Formula & Space group & System & Functional & Remark & Result \\
\hline
4H-SiC & P63mc & N on C's site next to a vacancy of Si, 4H polytype, charge 0, spin 3/2, on the hexagonal site of C and the quasi-cubic site of Si, about Cs symmetry & HSE06 & a state with opposed spins is lower; not HSE06's ground state & net spin magnetization summed over all C sites 2.79 electrons; net spin magnetization summed over all N sites 0.05 electrons; net spin magnetization summed over all Si sites 0.17 electrons \\
low quartz (silicon dioxide) & - & gallium–carbon defect pair (GaSi–CO), q = -1, S = 1, approximate C1 symmetry & DD-PBE0 on HSE06 geometries & - & net spin magnetization summed over all C sites 1.72 electrons; net spin magnetization summed over all Ga sites 0.03 electrons; net spin magnetization summed over all O sites 0.18 electrons; net spin magnetization summed over all Si sites 0.07 electrons \\
diamond cubic Si & Fd-3m & In on Si's site next to interstitial C, charge 0, spin 1/2, about Cs symmetry & HSE06 & sensitive to the k-mesh & net spin magnetization summed over all C sites 0.56 electrons; net spin magnetization summed over all In sites 0.00 electrons; net spin magnetization summed over all Si sites 0.44 electrons \\
monoclinic HfO2 & P21/c & C on O's site, charge +3, spin 1/2, on the O site with 3 Hf at a mean 2.08 Å, about C1 symmetry & DD-PBE0 on HSE06 geometries & - & net spin magnetization summed over all C sites 0.54 electrons; net spin magnetization summed over all Hf sites 0.17 electrons; net spin magnetization summed over all O sites 0.29 electrons \\
diamond (carbon) & - & hydrogen–vacancy defect pair (H_i–Vac_C), S = 3/2 center, net charge 0, symmetry ~C3v & PBEsol on HSE06 geometries & a state with opposed spins is lower; not HSE06's ground state & net spin magnetization summed over all C sites 2.81 electrons; net spin magnetization summed over all H sites 0.19 electrons \\
beta-trisilicon tetranitride & P63/m & phosphorus–carbon defect pair (PSi–CSi), spin-1/2 center with charge 0 and roughly C1 symmetry & r²SCAN on HSE06 geometries & - & net spin magnetization summed over all C sites 0.66 electrons; net spin magnetization summed over all N sites 0.18 electrons; net spin magnetization summed over all P sites 0.01 electrons; net spin magnetization summed over all Si sites 0.15 electrons \\
monoclinic zirconium oxide & P21/c & hydrogen–carbon defect pair (H_i–C_O), net charge 0, electron spin 1/2, host O site with 3 bonds to Zr averaging 2.09 Å, symmetry close to C1 & PBEsol on HSE06 geometries & this charge is never the stable one & net spin magnetization summed over all C sites 0.63 electrons; net spin magnetization summed over all H sites 0.06 electrons; net spin magnetization summed over all O sites 0.22 electrons; net spin magnetization summed over all Zr sites 0.09 electrons \\